Ca1 H1 Mg1 P1 (R$\bar{3}$m, #166), ε$_{biax}$ = +1% in the (0001) plane by hybrid DFT (HSE06) -> CBM effective mass 0.48 mₑ
scandium iron vanadium oxide (Sc$_2$FeVO$_6$) (R3, #146) by vdW-DF-C09 -> magnetization M 0.6 μB/atom
ZrTiTa12W2 (Fm-3), +2% uniaxial strain along [110] by CHGNet 0.3.0 (machine-learned potential) -> total energy per atom referenced to zero strain 1.736 meV per atom, applied uniaxial stress (σ > 0 for tension) 1.509 GPa
cadmium beryllium selenide (Cd$_3$Be$_2$Se$_5$) (Imm2, #44) by DFT-PBEsol -> ΔE$_f$ -0.6 eV atom⁻¹
Pd3PtTe6 (R3m) by MS-PBEl -> calculated VBM–CBM gap 0.0 eV
Rb2PdBrCl2I (Amm2) by DFT (r2SCAN) (remark: doubtful) -> hole effective mass (harmonic mean over directions) 1.977 mₑ
chromium nitride (CrN) (I4/mmm, #139), ε$_{biax}$ = +1% in the (110) plane by hybrid DFT (HSE06) -> maximum local spin moment 2.743 μB [expt.: unstrained CrN (phase not stated): ordered moment = 2.4 μB (for Cr, 77 K)]
Ta-Hf-Ni compound Ta$_5$Hf$_4$Ni (P4/mmm, #123) by PET-OMat-S (machine-learned potential) -> bulk modulus K 138 GPa
Ba3 Fe1 O6 Sb2 (P$\bar{3}$m1, #164) by DFT-PBEsol -> average DOS within approximately ±0.4 eV of the Fermi level 0.435 states/eV per atom, spin polarization near the Fermi level -53.24 %, maximum local spin moment 3.454 μB
B1 Cl5 H3 N1 Pb1 Si1 (P2$_1$/m, #11) by r2SCAN+D3(BJ) -> ΔE$_f$ -0.7 eV atom⁻¹
YRu3AlSb (P-6m2) by hybrid DFT (HSE06) (remark: doubtful) -> ΔE$_f$ -0.5 eV atom⁻¹
Al2 Cu1 Li1 S2 Se2 (C2, #5) by DFT-PBEsol -> CBM effective mass 0.25 mₑ